Computed values

[PBE+D3(BJ)] Bi3SbSeTe5 (space group Cm, No. 8): calculated lowest direct band-gap energy E_dir = 0.182 eV
[GGA-PBE] LiInTe2 (space group P3m1), (11-20) surface, 6.9 Å film: surface formation energy = 0.2 J m-2
[rSCAN] ordered In0.5Al0.5P (11-20) (space group P3m1, No. 156), 8.0 Å slab: electron affinity (EA) = 3.8 eV
[PW91] chalcopyrite cadmium germanium diarsenide (110), 4.2 Å slab: electron affinity (EA) = 4.2 eV
[GGA-PBEsol] PdNiSi2 (space group Pmn21, No. 31): density of states within about 0.4 eV of the Fermi energy = 0.287 states/eV per atom
[optB86b-vdW] La3Y (0001) (space group P63/mmc, No. 194), 6.0 Å slab: density of states within about 0.2 eV of the Fermi energy = 1.856 states/eV per atom
[revPBE] Hf6Al2CN (space group C2/m, No. 12): density of states within about 0.2 eV of the Fermi energy = 0.491 states/eV per atom
[PBE+D3(BJ)] Pt3S2Se4 (space group P3m1), neutral S vacancy (site 1 of 2), 36-atom cell: density of states within about 0.4 eV of the Fermi energy = 0.256 states/eV per atom